r2SCAN predicts that As on Ga's site at the Ga core of the Lomer edge dislocation in GaAs [F-43m] (Burgers vector 1/2⟨110⟩, line along ⟨110⟩, glide plane (001), core structure: 5/7 ring, one defect per 16.0 Å of line) (remark: the crystal between the cell's cores is strongly sheared) has a nearest-neighbour distance of As in the bulk, charge state +1 of 2.55 angstrom, a Löwdin atomic charge on As in the bulk (q = +1) of 0.22 e and a Hirshfeld μ(As), bulk site, charge state +1 of 0.07 Bohr magnetons.
r2SCAN predicts that interstitial As at the perfect 60° dislocation in Si [Fd-3m] (Burgers vector 1/2⟨110⟩, line along ⟨110⟩, glide plane (111), core structure: glide set, with a 5/7 ring and its core atoms paired along the line, one defect per 15.4 Å of line) has a dNN(As) at the dislocation core, q = 0 of 2.31 angstrom, a q_Löwdin(As) at the dislocation core, defect charge q = 0 of -0.10 e, a Hirshfeld μ(As), core site, charge state 0 of 0.02 Bohr magnetons, a distance from the dislocation core center to the most stable site, q = 0 of 1.5 angstrom and an excess Voronoi volume of its most stable site in the clean dislocation core, for charge state 0 of 1.2 %.
r2SCAN predicts that As_Si at the Si core of the vacancy-type Frank partial dislocation in SiC [P6₃mc, hexagonal] (4H, 1/4[0001] Burgers vector, ⟨11-20⟩ line, (0001) fault, lowest core configuration found, one defect per 12.3 Å of dislocation line) has a dNN(As) at the dislocation core, q = +1 of 1.92 angstrom, a q_Löwdin(As) at the dislocation core, defect charge q = +1 of 0.74 e, a distance from the dislocation core center to the most stable site, q = +1 of 3.5 angstrom and an excess Voronoi volume of its most stable site in the clean dislocation core, for charge state +1 of 13.7 %.